{"compound": "amorphous gallium-zinc oxide (2:1 Ga:Zn)", "system": "Ga atom (bonded to 4 O and 1 H; to 5 O without the defect; 1.83 Å from the defect) at an O vacancy holding two H (charge +2; as one H on metal and a hydroxyl; the missing O was bonded to 3 Ga; nearest metals Ga at 1.6 Å, Ga at 2.0 Å, Ga at 2.3 Å, Zn at 3.1 Å and Ga at 3.2 Å)", "method": "HSE06 on r²SCAN geometries", "remark": "such values missed their lab check; a learned potential made the glass", "nuclear quadrupole coupling constant C_Q of ⁷¹Ga [MHz]": 23.0}
{"compound": "interstitial B inside the layer in free-standing monolayer 2H-MoSe2", "method": "HSE", "remark": "such values missed their lab check", "(+/0) thermodynamic transition level above the valence band edge [eV]": 0.69, "(+/0) thermodynamic transition level below the conduction band edge [eV]": 1.28, "CTL (+1/0) w.r.t. vacuum [eV]": -5.03, "(0/-) thermodynamic transition level above the valence band edge [eV]": 1.28, "(0/-) thermodynamic transition level below the conduction band edge [eV]": 0.70, "CTL (0/-1) w.r.t. vacuum [eV]": -4.45}
{"compound": "a-SiO2 (4.1 OH/nm²)", "system": "reaction O-[C4H12NSi]* + TiCl4 → O-TiCl3* + [C4H12NSi]Cl at a full inhibitor layer of bis(dimethylamino)dimethylsilane (bound by SiMe2(NMe2)2 + H* → SiC4H12N* + C2H7N; 2.1 per nm²), less one molecule per cell,, supercell area of 1.45 nm²", "method": "HSE06-D3(BJ)//r²SCAN+rVV10", "remark": "not checked against measurements; one patch of a glass that a learned potential made; the reference layer relaxed to a lower form; the slab has a lower form", "energy of the transition state with respect to the separated reactants [eV]": 1.26, "activation barrier from the adsorbed state [eV]": 1.84, "energy of the adsorbed products relative to the separated reactants [eV]": -0.06, "E(separated products) − E(separated reactants) [eV]": 0.27}
{"compound": "melt-quenched Al2O3 thin film on CsCl-type IrAl(110)", "system": "layer coverage 49 nm⁻², mean over 2 configurations, surface supercell area 101 Å²", "method": "r²SCAN", "remark": "a learned potential made the layer", "average Al(ads)–Al(substrate) bond distance [Å]": 2.80, "average Al–O bond length between deposited atoms and the substrate [Å]": 1.91, "average Ir–Al bond length between deposited atoms and the substrate [Å]": 2.50}
{"compound": "β-Ga2O3", "system": "diffusion of gallium-site magnesium via gallium vacancies, path: the lowest for long-range travel along one line, charge -4", "method": "r²SCAN", "remark": "the pair may not be bound; a rival form or path lies close; not checked against measurements", "minimum eigenvalue of ΔPij = Pij(saddle) − ⟨Pij(ground state)⟩, averaged over orientations, P being the elastic dipole tensor (positive for expansion) [eV]": -10.2, "intermediate principal component of the activation elastic dipole, saddle point minus orientation-averaged ground state (positive if it expands the crystal) [eV]": -0.4, "largest principal value of the saddle-point elastic dipole tensor relative to the orientationally averaged ground-state dipole tensor (positive for lattice expansion) [eV]": 2.9}
{"compound": "the reaction PH2* → PH* + H* on Ru(0001)", "method": "rev-vdW-DF2", "remark": "the saddle is mainly another motion than the bond's breaking", "P–H distance in the transition state, breaking bond [Å]": 1.45, "abs(ν_imag) at the TS, rigid slab [cm⁻¹]": 131, "net QTAIM charge on the adsorbate in the transition state [e]": -0.07, "zero-point energy correction to the forward activation energy [eV]": 0.09}
{"compound": "Mo_Si defect 2.6 Å beneath the Si-terminated MnP-type RhSi(011) surface", "system": "axis convention b < a < c", "method": "BEEF-vdW on rescaled rev-vdW-DF2 geometries", "remark": "the same calculation in rev-vdW-DF2 missed its lab check on pure metals; reference state: a whole plane shifted sideways, so it may depend on the slab's size", "impurity segregation energy, E(this site) − E(same site type 4.2 Å deep) [eV]": -0.58}
{"compound": "the gas-phase reaction Cd(OH)2 → Cd(OH) + OH", "method": "a collision-limit estimate on ωB97M(2)//PBE0-D3(BJ)", "remark": "not checked against measurements", "maximum possible log10 k∞ at 200 °C, k∞ in s⁻¹": -20.5, "maximum possible log10 k∞ at 300 °C, k∞ in s⁻¹": -13.9, "maximum possible log10 k∞ at 400 °C, k∞ in s⁻¹": -9.3}
{"compound": "cubic RuTi", "space_group": "Pm-3m, #221", "system": "bound H–vacancy pair, with the vacancy on the Ti site,, H coordinated by 2 Ru and 2 Ti, vacancy formation energy included, H referenced to H2 gas and removed Ti to elemental Ti", "method": "r²SCAN", "remark": "not checked against measurements; it has a very soft mode at the vacancy, so its vibrations are rough", "ZPE-corrected solution energy [eV]": 3.46}
{"compound": "H-capped silicon (100)-(2×1) surface, one H on each atom of the dimers", "system": "reaction butanal → C4H8O(H)* (in which the surface's Si-H bond parts, with what it took from the surface in brackets), 1.18 nm² supercell, gas pressure 10 Pa", "method": "transition-state theory on rev-vdW-DF2//r²SCAN+rVV10", "remark": "this method missed its lab check on sticking probabilities; with estimated vibrations", "common logarithm of the forward reaction rate coefficient (per second, from the adsorbed state) at 250 °C": 0.5}
{"compound": "hydroxylated m-ZrO2(-111) at a bridging OH coverage of 4.5 nm⁻²", "system": "surface O atom (bonded to 3 Zr; 2.8 Å below the surface's top heavy atom; one of 3 alike)", "method": "PBEsol ΔSCF on r²SCAN+rVV10 geometries", "remark": "its lab check passed, but had no case like this", "O 1s binding energy (referenced to the vacuum level, calibrated to one measured line) [eV]": 534.36, "binding energy offset of the oxygen 1s photoemission peak from the substrate's own peak [eV]": -0.47}
{"compound": "Mn at the Mo(110)/TiN(111) coincidence interface with Ti-terminated TiN", "system": "Γ = 1/0.98 atoms/nm², 14:13 interface supercell, twisted by 0.8°, TiN lattice strained 0.2% and -2.7%", "method": "r²SCAN", "remark": "not checked against measurements; an idealized interface, with no sites tried inside the TiN", "ΔE_seg (free surface) for a solute moving from a bulk Mo substitutional site onto the TiN fracture surface, negative if bound [eV]": 0.15}
{"compound": "amorphous InGaZnO4 of low density (5.24 g/cm³)", "system": "O vacancy holding two H (charge +2)", "method": "r²SCAN", "remark": "not checked against measurements; a learned potential made the glass; without the cell's charged background, about 0.2 eV higher per unit of positive charge; with the core hole its sign may differ; some sites include a lasting rearrangement of the glass", "site-averaged initial-state chemical shift of the O 1s binding energy (mean for O up to 4 Å from the defect, OH groups excluded, relative to their own defect-free values, 8 defect sites) [eV]": 0.17, "initial-state O 1s core-level shift (CLS) in binding energy, averaged over non-OH O within a 4 Å radius of the defect versus the same atoms in the pristine host, lowest among 8 defect sites [eV]": 0.05, "initial-state ΔEB(O 1s) (mean for non-hydroxyl O within 4 Å of the defect, referenced to the same atoms in the defect-free cell, highest of 8 sites) [eV]": 0.35}
{"compound": "aqueous conversion of [Zn(C2H8N2)2(H2O)2]²⁺ (octahedral, singlet, ligand bound by 4 amine N) to [Zn(C2H8N2)2(H2O)]²⁺ (trigonal bipyramidal, singlet, ligand bound by 4 amine N)", "system": "balanced by liquid water; ligand, in any protonation state: ethylenediamine", "method": "LC-ωPBE-D3(BJ)/SMD//B3LYP-D4 with no outer waters", "remark": "not checked against measurements", "standard ΔG at 25 °C [kJ mol⁻¹]": -8.4}
{"compound": "Ge(100)-(2×1), with one H on each dimer atom", "system": "etch step (*Ge)2(*GeH)GeH + H2O(g) → (*Ge)2(*GeH)Ge(OH) + H2(g) (H2O replacing H), 1.28 nm² cell", "method": "r²SCAN+rVV10", "equilibrium length of the product's new Ge-O bond [Å]": 1.80}
{"compound": "clean RuAl(110) slab", "system": "F atom (bonded to C) of intact adsorbed CF, coverage = 1.00/nm2", "method": "r²SCAN on r²SCAN+rVV10 geometries", "remark": "at best metastable, as a reacted form is lower", "ground-state partial charge on F from Bader analysis [e]": -0.65, "Bader charge on core-ionised F, counting the hole's positive charge [e]": 0.00, "increase in the adsorbate's Bader electron population with the core hole (an overestimate of the charge transfer)": 0.81}
{"compound": "Si-alloyed polar Pca2₁ Hf0.5Zr0.5O2 with Si on 6.25% of cation sites", "system": "single-domain (001) epitaxial film at -3% in-plane biaxial strain, single Hf15Zr15Si2O64 SQS, 1 ∥ long axis, 3 ∥ polarization defined relative to the fluorite phase", "method": "r²SCAN", "remark": "not checked against measurements", "piezoelectric modulus e31 [C/m²]": -0.85, "piezoelectric modulus e32 [C/m²]": -1.67, "piezoelectric modulus e15 [C/m²]": 0.03, "piezoelectric modulus e24 [C/m²]": 0.87}
{"compound": "aqueous Si(OH)3-F + H2O reaction (Si–F cleavage assisted by HF)", "system": "3 added explicit waters, c(etchant) = 1 mol/L, along the associative path", "method": "ωB97M-V/SMD//B3LYP-D4", "remark": "this method missed its lab check", "gas-phase electronic contribution to ΔG‡ at 25 °C [kJ mol⁻¹]": -6.7, "continuum solvation component of the Gibbs free energy barrier at 25 °C [kJ mol⁻¹]": 9.7, "ΔZPE‡ at 25 °C [kJ mol⁻¹]": 13.8, "thermal correction to ΔH‡ at 25 °C (ZPE not included) [kJ mol⁻¹]": -5.5, "−TΔS contribution to ΔG‡ at 25 °C [kJ mol⁻¹]": 63.9}
{"compound": "the gas-phase silylation TiCl4 + SiH2Cl2 → Ti(SiHCl2)Cl3 + HCl", "method": "transition-state theory with Eckart tunneling on ωB97M-V//ωB97X-D3(BJ)", "remark": "not checked against measurements", "log10(k∞/k_coll) at 100 °C": -32.2, "log10(k∞/k_coll) at 200 °C": -26.4, "log10(k∞/k_coll) at 300 °C": -22.5, "log10(k∞/k_coll) at 400 °C": -19.9}
{"compound": "Br-atom loss on electron ionization of gaseous PBr3 (products: PBr2⁺ + Br + 2 e⁻)", "method": "CCSD(T)//ωB97X-D3(BJ)", "remark": "not checked against measurements", "Eth (thermochemical, 0 K) [eV]": 10.92}
{"compound": "reactant complex of the gas-phase abstraction Ir(EtCp)(chd) + H → Ir(cyclo[C(CH2CH2)CHCHCHCH])(chd) + H2", "system": "doublet; chd: 1,3-cyclohexadiene", "method": "ωB97X-D3(BJ)", "entropy with respect to the infinitely separated reactants (298 K, 1 bar) [J/(mol K)]": -68.7, "q_Hirshfeld (first reactant fragment) [e]": -0.02, "fragment spin population of reactant 1": 0.05}
{"compound": "2×1-reconstructed Si(001) with rebonded SB steps, otherwise H-terminated", "system": "reaction GeH4(g) → GeH3* + H* (dissociative adsorption; GeH3 goes to the Ge atom and H to the Si atom) at two neighbouring rebonded atoms at a step's foot (bare Si and bare Ge), surface supercell of 4.73 nm²", "method": "r²SCAN+rVV10", "d_Ge-Ge (new bond, final state) [Å]": 2.43, "formed H-Si bond length in the final state (FS) [Å]": 1.49}
{"compound": "HfO2 (polar orthorhombic Pca2₁) doped with Ca on 3.12% of the cation sublattice and charge-balanced by vacancies on 1.56% of O sites", "system": "(111) film, biaxial strain ε = +3%, one quasi-random cation arrangement in a Hf31CaO63 cell", "method": "GGA-PBEsol", "remark": "not checked against measurements", "calculated band-gap energy (counting any defect levels) [eV]": 3.71}
{"compound": "fourth transition state in the aqueous cleavage of the Si-N bond of Si(NH2)2F-NHSiH3 (a cluster model of silicon nitride) by HCl", "system": "3 further explicit waters, etchant at 1 mol/L, its parts already together, associative path; at this point: Si-Cl forms", "method": "ωB97M-V/SMD//B3LYP-D4", "Si-N WBO (bond to leaving group)": 0.42, "intrinsic atomic orbital (IAO) charge on the Si center [e]": 1.76, "IAO partial charge of the leaving nitrogen atom [e]": -0.94, "Wiberg bond index of the forming Si–Cl bond": 0.26}
{"compound": "In-Ga-Zn oxide (amorphous, 1:1:2 metal atomic ratio)", "system": "Ga atom (with a share of the trapped electrons; neighbours O at 1.86, 1.92 and 1.95 Å; nearest metal Zn at 2.41 Å; 3.28 Å from the defect) at interstitial H (charge -1; as a hydroxyl; nearest metals Zn at 2.3 Å, Zn at 2.3 Å, Ga at 2.5 Å, Ga at 2.8 Å and In at 3.0 Å)", "method": "HSE06 on r²SCAN geometries", "remark": "such values missed their lab check; a learned potential made the glass; metals trap two of the electrons, and in HSE06 such forms are almost never as stable as charge +1", "nuclear quadrupole coupling constant C_Q of ⁷¹Ga [MHz]": -23.3, "EFG tensor asymmetry": 0.38}
{"compound": "inward diffusion of H at the Pt(111) surface", "system": "the most weakly bound atom of an adsorbed layer of 14.8 H atoms/nm² (7 per cell), with the others left on the surface, from its most stable site on the surface to that up to 2.15 Å deep", "method": "BEEF-vdW on rescaled rev-vdW-DF2 geometries", "remark": "not checked against measurements", "overall barrier height excluding zero-point energy [eV]": 0.82}
{"compound": "loss of a C atom from CNH2* to give NH2* + C* on an Al-terminated θ-CuAl2(001) slab", "method": "RPBE//rev-vdW-DF2", "remark": "not checked against measurements", "ΔEr (each adsorbed species calculated separately) [eV]": -1.05}
{"compound": "AlN(10-10) slab with a single H adsorbed on every top-layer N and a single NH2 on every top-layer Al", "system": "band of the rock of NH2 bonded to Al (2 modes per cell) at the reacting site before the step N-H* + SiMe3(NMe2) → N-SiMe3* + HNMe2, simulation cell of 0.9 nm²", "method": "GGA-PBEsol", "remark": "less sure, as it couples to atoms that were held", "intensity-weighted average harmonic wavenumber [cm⁻¹]": 733}
{"compound": "aqueous-phase silicon–nitrogen bond hydrolysis assisted by NH3 in silicon nitride modeled as the Si(NHSiH3)3-NH2 cluster", "system": "3 added explicit waters, c(etchant) = 1 mol/L, along the associative path", "method": "LC-ωPBE-D3(BJ)/SMD//B3LYP-D4", "remark": "this method missed its lab check; ωB97M-V's Si-N barriers are far below those from measured etch rates", "activation free energy at 25 °C (largest rise from the reactants or any earlier minimum) [kJ mol⁻¹]": 62.9, "lg(k/s⁻¹) per bond from Eyring theory at 25 °C and c(etchant) = 1 mol/L": 1.8}
{"compound": "wurtzite AlN with 4.17% B on the cation sublattice", "system": "(0001) monodomain film, in-plane biaxial strain +3%, a single quasi-random Al46B2N48 configuration", "method": "LDA", "remark": "not checked against measurements", "piezoelectric modulus e33 [C/m²]": 2.33, "piezoelectric modulus e31 [C/m²]": -0.50, "piezoelectric modulus e15 [C/m²]": -0.11, "effective thin-film piezoelectric coefficient e31,f [C/m²]": -1.43}
{"compound": "the gas-phase dissociative ionization e⁻ + Fe(CO)4(CNMe) → Fe(CO)3(CNMe)⁺ + CO + 2 e⁻", "system": "CNMe: methyl isocyanide", "method": "PBE0-D3(BJ)//ωB97X-D3(BJ)", "remark": "the double hybrid and the other functionals disagree; a ground state's spin is unsure", "Eth (thermochemical, 0 K) [eV]": 8.00}
{"compound": "CH3CH2CHCH2(a) → CH3CHCHCH2(a) + H(a) on the Mo(110) facet", "method": "optB88-vdW//rev-vdW-DF2", "remark": "the same calculation in rev-vdW-DF2 missed its lab check", "Ea from the adsorbed reactant [eV]": 0.42, "transition-state energy relative to the gas-phase reactant [eV]": -1.35}